Computed values

According to ωB97X-D3(BJ), the saddle point for the gas-phase Ti(CH3O)2Br2 + CH3OH → Ti(CH3O)3Br + HBr protonolysis reaction (singlet pathway) has a magnitude of the imaginary wavenumber of 465 cm-1 and a sum of Hirshfeld charges on the atoms of the first reactant of -0.09 e. At the ωB97X-V level, the transition state of the gas-phase protolysis Ni(dmap)2 + CH3OH → Ni(CH3O)(dmap) + Hdmap (triplet path; Hdmap: 1-dimethylamino-2-propanol, dmap: 1-dimethylamino-2-propoxide) shows a magnitude of the imaginary wavenumber of 667 cm-1, a sum of Hirshfeld charges on the atoms of the first reactant of 0.09 e and a total spin population on the atoms of the first reactant of 1.95.